{"compound": "Ag2SiS3", "space_group": "P21/c", "system": "[010] axis strained uniaxially by +2%", "method": "r2SCAN meta-GGA", "electron effective mass [m_e]": 0.26}
{"compound": "ZrHf4SSe9", "space_group": "Cm", "method": "rev-vdW-DF2", "remark": "doubtful", "electron effective mass [m_e]": 0.45}
{"compound": "Mg3Cd2S3Se2", "space_group": "Imm2", "method": "DFT (PBEsol)", "electron effective mass [m_e]": 0.18}
{"compound": "Sc2Se3", "space_group": "Fddd", "method": "DFT (PBEsol)", "remark": "doubtful", "electron effective mass [m_e]": 0.36}
{"compound": "PbH4", "space_group": "I-43m", "method": "GLLB-SC", "electron effective mass [m_e]": 4.30}
{"compound": "Al4CO4 (aluminum tetraoxycarbide)", "space_group": "Cmc21", "system": "[001] axis strained uniaxially by +1.5%", "method": "r²SCAN+D4", "electron effective mass [m_e]": 0.40}
{"compound": "TiSOCl6", "space_group": "P-1", "system": "P = 1 GPa", "method": "r²SCAN+D3(BJ)", "electron effective mass [m_e]": 2.54}
{"compound": "TiMnCu2S4", "space_group": "Fmm2", "method": "HSE06 hybrid DFT", "electron effective mass [m_e]": 0.79}
{"compound": "ZrPtS4", "space_group": "P2/m", "system": "+1% uniaxial strain along [001]", "method": "TASK", "electron effective mass [m_e]": 0.49}
{"compound": "Zn3PbSSe3", "space_group": "Pmm2", "system": "[010] axis strained uniaxially by +0.5%", "method": "HSE06 hybrid DFT", "electron effective mass [m_e]": 0.29}
{"compound": "33R-silicon carbide", "system": "biaxial ε_∥ = +2.4%, (10-10) plane", "experiment": "unstrained SiC (alpha, wurtzite, P63mc): electron mass = 0.6 m_e (300 K)", "method": "DFT (PBEsol)", "electron effective mass [m_e]": 0.49}
{"compound": "Zn4Cd3HgTe8", "space_group": "R3m", "method": "DFT (PBEsol)", "electron effective mass [m_e]": 0.05}
{"compound": "LaYO3", "space_group": "Imma", "system": "+1% biaxial strain in the (100) plane", "method": "DFT (PBEsol)", "electron effective mass [m_e]": 0.67}
{"compound": "C7H8S", "space_group": "P21", "system": "P = 6 GPa", "method": "rVV10", "remark": "doubtful", "electron effective mass [m_e]": 1.69}
{"compound": "AgScCa2S4", "space_group": "P2/m", "method": "HSE06 hybrid DFT", "remark": "doubtful", "electron effective mass [m_e]": 0.56}
{"compound": "Ag2HgSiS2Se2", "space_group": "Fmm2", "method": "r2SCAN meta-GGA", "electron effective mass [m_e]": 0.13}